Computed values

compound & case & theory & remark & stable charge state throughout the Si band gap [e] \\
\hline
dangling bond on a Si atom bound to one O and two other Si atoms in the vicinity of the interface of HfO$_{2}$-capped nitrided SiO$_{2}$ on Si(001) & 0.4 Å deep in Si, interface 4, bottom Si(001)/SiO$_{2}$ interface & r2SCAN & one site in one model; shallow levels aren't counted & 0.00 \\
Si dangling bond (backed by two Si and one O) with P in place of the Si near the interface of SiO2 on Si(001) & 1.3 Å from interface 1 on the Si side & HISS & one site in one model; shallow levels aren't counted & 0.00 \\
oxygen vacancy near the Al$_{2}$O$_{3}$/Si(001) interface & Al$_{2}$O$_{3}$ on the top face of Si(001), site bonded to 3 Al in the amorphous Al$_{2}$O$_{3}$, 4.3 Å from interface 1 & HSE06 & one site in one model; shallow levels aren't counted; includes a wider rearrangement of the stack; a lower structure may be missing & 2 \\
an N dangling bond (backed by two Si) with added F near the interface of Si4O5N2 on Si(001) & 3.7 Å into the amorphous Si4O5N2 from interface 2 & HSE06 & one site in one model; shallow levels aren't counted; a lower structure may be missing & 0.00 \\